r2SCAN+rVV10 predicts that F4̄3m GaP(100) grown on Pnma Sb₂Se₃(100) has a work of separation W_sep of 0.89 J m-2, a shortest film–substrate distance of 2.39 angstrom and an interface dipole of 0.81 eV. r2SCAN+rVV10 with HSE06 band edges gives Pna21 MgGeN2(010) on P-62m CaP(10-10) a hole barrier from MgGeN₂ into CaP of -1.75 eV and an electron barrier from CaP into MgGeN₂ of 1.39 eV. r2SCAN with HSE06 band edges predicts that Ag on β-Ga2O3(100) (remark: this method failed its lab check) has an n-type Schottky barrier height of 0.32 eV and a p-type Schottky barrier height of 3.87 eV. r2SCAN+rVV10 predicts that P63/mmc Tc(10-10) on C2/m Al2O3(100) has a shortest film–substrate distance of 2.30 angstrom and an interface dipole of 0.94 eV. r2SCAN+rVV10 predicts that the Au(111)/tungsten carbide-type MoC(101̄0) interface has a work of separation W_sep of 2.47 J m-2, an adhesion energy W_ad (capped at twice the metal's surface energy) of 2.45 J m-2, a contact angle θ of 0 degrees and an interfacial separation of 1.95 angstrom. r2SCAN+rVV10 with HSE06 band edges gives the F4̄3m CdSe(110)/F4̄3m AlSb(110) interface (remark: this method missed its lab check) an electron barrier from AlSb into CdSe of -1.28 eV. r2SCAN+rVV10 gives P6₃/mmc Hf₂S(0001) grown on R3̄c Cr₂O₃(0001) (remark: this method failed a lab check: work of separation) a work of separation W_sep of 2.89 J m-2. DFT (r2SCAN) predicts that the amorphous HfO₂–crystalline CrPt interface (remark: a learned potential made the glass) has a work function of the metal surface exposed by separating the interface of 4.880 eV and a work of separation with slabs frozen at the interface geometry of 2.486 J m-2.